{"formula": "β-Si3N4(0001) with NH2 and NH coverages of 6.0 and 6.0 nm⁻²", "case": "band of the antisymmetric N-H stretch of weakly hydrogen-bonded NH2 bonded to Hf and Si (one mode per cell) at the reacting site after the step N-H* + HfBr4 → N-HfBr3* + HBr, 1.5 nm² cell", "xc": "r2SCAN+rVV10", "remark": "not checked against measurements; the product may have lower forms", "I_IR per cell (E ⊥ surface) [km/mol]": 20}
{"formula": "the reaction Al(EtCp)Cl2* → Al(EtCp)Cl* + Cl* on Al/Co-terminated CoAl(110)", "xc": "harmonic transition-state theory on RPBE//rev-vdW-DF2", "remark": "an adsorbate's ring lies on the surface, and has nearly left its metal", "log10 of the forward rate coefficient in s⁻¹ at 200 °C": 11.5, "log10 of the forward rate coefficient in s⁻¹ at 300 °C": 11.7, "log10 of the forward rate coefficient in s⁻¹ at 400 °C": 11.8, "log10 of the reverse rate coefficient in s⁻¹ per surface site at 300 °C, for unit coverages of the reacting species": 9.8}
{"formula": "monoclinic HfO2", "sg": "P21/c", "case": "Lu on Hf's site, charge 0, spin 1/2, about C1 symmetry, nucleus: O with 3 Hf at 2.04 to 2.16 Å, 2.71 Å from the atom with the most spin", "xc": "hybrid DFT (HSE06)", "remark": "a lower, rearranged state exists", "isotropic hyperfine parameter a for ¹⁷O [MHz]": -11.3, "anisotropic ¹⁷O hyperfine coupling constant b (A∥ = a + 2b) [MHz]": -12.3, "¹⁷O nuclear quadrupole coupling e²Qq/h [MHz]": -1.43, "quadrupole asymmetry parameter": 0.52, "local spin population from Voronoi analysis [electrons]": 0.071, "s-orbital spin population in the atom's PAW sphere [electrons]": 0.002}
{"formula": "Si-O bond breaking by HF2⁻(aq) in SiO2 modeled as a SiF3-OSiH3 cluster", "case": "2 further explicit waters, etchant at 1 mol/L, associative path", "xc": "ωB97M-V/SMD//B3LYP-D4", "remark": "this method missed its lab check; rough, as its top isn't a saddle", "largest free energy barrier at 25 °C measured from the reactants or any preceding minimum [kJ mol⁻¹]": 26.2, "log10 k (Eyring, per bond, k in s⁻¹, 25 °C, 1 M etchant)": 8.2, "base-10 logarithm of the second-order rate constant per bond in L/(mol·s) from the Eyring equation at 25 °C and infinite dilution": 8.2}